Calculated properties

Task: estimate the PBEsol result for monoclinic Al₆Sb₂PAs₃ (Cm) (remark: doubtful: it includes the strain energy of another functional's geometry).
Answer: energy of mixing from Al2PAs and Al2SbAs in the R3m structure -1.075 meV/atom